First-principles data

With ωB97M-V//PBE0-D3(BJ), we obtain for the gas-phase reaction GeMe(OMe)3 → Ge(OMe)3 + Me a bond dissociation enthalpy at 298 K of 338.6 kJ/mol, a Gibbs energy of reaction at 298 K and 1 bar of 292 kJ/mol, a Gibbs energy of reaction at 500 K and 1 bar of 260 kJ/mol and a Gibbs energy of reaction at 700 K and 1 bar of 228 kJ/mol. Calculations on the gas-phase reaction GeMe3(NCO) → GeMe3 + NCO with CCSD(T)//PBE0-D3(BJ) (remark: not checked against measurements) yield a bond dissociation enthalpy at 298 K of 443.9 kJ/mol. Calculations on the gas-phase reaction GeCl(NMe2)3 → GeCl(NMe2)2 + NMe2 with ωB97M(2)//PBE0-D3(BJ) (remark: not checked against measurements) yield a bond dissociation enthalpy at 298 K of 310.3 kJ/mol. Calculations on the gas-phase reaction Se(NEtMe)2 → Se(NEtMe) + NEtMe with CCSD(T)//PBE0-D3(BJ) (remark: not checked against measurements) yield a bond dissociation enthalpy at 298 K of 182.5 kJ/mol. Calculations on the gas-phase reaction NbF4(NHtBu) → NbF4 + NHtBu with r2SCAN-D4//PBE0-D3(BJ) (remark: not checked against measurements) yield a bond dissociation enthalpy at 298 K of 321.6 kJ/mol. With ωB97M(2)//PBE0-D3(BJ), we obtain for the gas-phase reaction RhCl(CO)2 → RhCl(CO) + CO (remark: not checked against measurements; spin-orbit coupling is treated only roughly) a bond dissociation enthalpy at 298 K of 206.8 kJ/mol. Calculations on the gas-phase reaction Zr(NMe2)3(OSiH3) → Zr(NMe2)3 + OSiH3 with ωB97M-V//PBE0-D3(BJ) (remark: not checked against measurements) yield a bond dissociation enthalpy at 298 K of 566.7 kJ/mol, a Gibbs energy of reaction at 298 K and 1 bar of 519 kJ/mol, a Gibbs energy of reaction at 500 K and 1 bar of 483 kJ/mol and a Gibbs energy of reaction at 700 K and 1 bar of 447 kJ/mol. With ωB97M(2)//PBE0-D3(BJ), we obtain for the gas-phase reaction Zr(NMe2)3(OiPr) → Zr(NMe2)3 + OiPr (remark: not checked against measurements) a bond dissociation enthalpy at 298 K of 494.8 kJ/mol.